DFT results

Compound	Symmetry	Functional	Cell volume per atom [Å³ per atom]
rhombohedral NiAl4	R-3m, rhombohedral	EAM (force field)	15.6